Simulation summary

r²SCAN gives Mg3Hf4NbN8 (P-4m2, #115) a theoretical density of 9.32 g/cm3, an energy relative to competing phases of 21 meV per atom, a cohesion energy of 6.37 eV atom⁻¹ and a density of states at the Fermi energy of 0.09 per eV per atom.
r2SCAN+rVV10 gives Na2Sc3Mg3B10 (P3m1, #156) a theoretical density of 2.67 g/cm3, an energy relative to competing phases of 35 meV per atom, a cohesion energy of 5.12 eV atom⁻¹ and a density of states at the Fermi energy of 0.19 per eV per atom.
r2SCAN+rVV10 gives RbTa7Mo2N10 (P63/mmc, #194) a theoretical density of 12.63 g/cm3, an energy relative to competing phases of 58 meV per atom, a cohesion energy of 7.11 eV atom⁻¹ and a density of states at the Fermi energy of 0.06 per eV per atom.
r2SCAN+rVV10 gives LiLa6Cu5Bi8 (I-4) a theoretical density of 9.26 g/cm3 and a cohesion energy of 4.20 eV atom⁻¹.
r²SCAN gives CuMgZnAlSe4 (I-4, #82) a theoretical density of 4.48 g/cm3, an energy relative to competing phases of 8 meV per atom and a cohesion energy of 3.55 eV atom⁻¹.
r2SCAN+U gives 1T-MnO2 a theoretical density of 4.33 g/cm3 and an energy relative to competing phases of 54 meV per atom. Measurements on MnO2 (phase not stated) find a density of 5.08 g/cm³.
r²SCAN predicts that Ga3SeS2 (Cm, #8) (treated as non-magnetic) has a theoretical density of 4.12 g/cm3 and a cohesion energy of 3.56 eV atom⁻¹.
r2SCAN+rVV10 gives Mg2CdTeSe2 (Imm2, #44) a theoretical density of 4.28 g/cm3, an energy relative to competing phases of 64 meV per atom and a cohesion energy of 3.23 eV atom⁻¹.
DFT-LDA predicts that Sc3Zr6C8 (P1) has a theoretical density of 5.74 g/cm3, an energy relative to competing phases of 42 meV per atom and a density of states at the Fermi energy of 0.44 per eV per atom.
r²SCAN predicts that Ba3CrO5 (P4/mmm, #123) has a theoretical density of 6.18 g/cm3, an energy relative to competing phases of 75 meV per atom and a cohesion energy of 5.36 eV atom⁻¹.
r2SCAN+U gives Mg3W2O10 (Pbcn, #60) a theoretical density of 5.96 g/cm3 and an energy relative to competing phases of 129 meV per atom.
r2SCAN+rVV10 gives Y3GaN (Pm-3m, #221) a theoretical density of 5.52 g/cm3, an energy relative to competing phases of -16 meV per atom, a cohesion energy of 5.33 eV atom⁻¹ and a density of states at the Fermi energy of 0.37 per eV per atom.
HSEsol gives Mg8Cd8Zn15PtTe32 (P-4, #81) a theoretical density of 5.40 g/cm3 and an energy relative to competing phases of 46 meV per atom.
r²SCAN gives Ta3GaC2 (P63/mmc) a theoretical density of 13.45 g/cm3, an energy relative to competing phases of -7 meV per atom, a cohesion energy of 7.59 eV atom⁻¹ and a density of states at the Fermi energy of 0.08 per eV per atom.
r2SCANh gives AuGa31As8P24 (R3m, #160) a theoretical density of 4.62 g/cm3 and an energy relative to competing phases of 38 meV per atom.
HSE predicts that Ag24(AsO4)7(PO4) (R3, #146) has a theoretical density of 6.43 g/cm3.
r2SCAN+U gives HgV2O6 (C2/m, #12) a theoretical density of 5.84 g/cm3 and an energy relative to competing phases of -13 meV per atom.
r2SCAN+rVV10 predicts that K2Zr5Pt4Sn3Bi2Te2 (I-4m2) has a theoretical density of 8.40 g/cm3, a cohesion energy of 5.27 eV atom⁻¹ and a density of states at the Fermi energy of 0.021 per eV per atom.
r2SCAN+U+rVV10 predicts that CrCl2F (Immm, #71) has a theoretical density of 3.13 g/cm3 and an energy relative to competing phases of 20 meV per atom.
r²SCAN predicts that GaSn4Bi (P-3m1) has a theoretical density of 6.05 g/cm3, an energy relative to competing phases of 15 meV per atom and a density of states at the Fermi energy of 0.04 per eV per atom.
r²SCAN gives Sc5Ge2N4 (P4mm) (no spin) a theoretical density of 4.58 g/cm3, a cohesion energy of 5.78 eV atom⁻¹ and a density of states at the Fermi energy of 0.309 per eV per atom.
r²SCAN gives YZnGaGe (P-3m1) a theoretical density of 6.04 g/cm3, an energy relative to competing phases of 46 meV per atom, a cohesion energy of 3.64 eV atom⁻¹ and a density of states at the Fermi energy of 0.30 per eV per atom.
r²SCAN gives LaZrO3 (Pnma, #62) a theoretical density of 6.55 g/cm3, an energy relative to competing phases of 134 meV per atom and a cohesion energy of 7.09 eV atom⁻¹.
r²SCAN gives CsRbTlAlS4 (C2, #5) a theoretical density of 3.70 g/cm3, an energy relative to competing phases of 69 meV per atom and a cohesion energy of 3.47 eV atom⁻¹.
r²SCAN predicts that rock-salt YTe (Fm-3m, #225) has a theoretical density of 6.14 g/cm3, an energy relative to competing phases of 36 meV per atom, a cohesion energy of 4.72 eV atom⁻¹ and a density of states at the Fermi energy of 0.57 per eV per atom.
r²SCAN predicts that Ca3(AsO4)2 (C2/c, #15) has a theoretical density of 4.06 g/cm3, an energy relative to competing phases of 11 meV per atom and a cohesion energy of 5.16 eV atom⁻¹. As measured, Ca3(AsO4)2 (R3c) has a density of 3.62 g/cm³ (293 K).
r²SCAN gives La2Ti2Si2O11 (C2/m, #12) a theoretical density of 4.71 g/cm3, an energy relative to competing phases of 59 meV per atom and a cohesion energy of 6.78 eV atom⁻¹.
r²SCAN predicts that BaTaSbO6 (P312, #149) has a theoretical density of 6.26 g/cm3, an energy relative to competing phases of 42 meV per atom and a cohesion energy of 5.92 eV atom⁻¹.
r²SCAN gives CoGe (P6/mmm, #191) a theoretical density of 8.11 g/cm3, an energy relative to competing phases of 42 meV per atom, a cohesion energy of 4.37 eV atom⁻¹ and a density of states at the Fermi energy of 0.33 per eV per atom. As measured, CoGe (Ni3Sn4 type, C2/m) has a density of 8.24 g/cm³ (pycnometric).
r2SCAN+U+rVV10 predicts that Ni6Nb2Mo2O17 (R32) has a theoretical density of 5.28 g/cm3.
r²SCAN gives SrCa3CdO5 (Immm, #71) a theoretical density of 4.43 g/cm3 and a cohesion energy of 5.03 eV atom⁻¹.
r2SCAN+D4 predicts that LiB26N26 (P-1) has a theoretical density of 2.34 g/cm3 and an energy relative to competing phases of 32 meV per atom.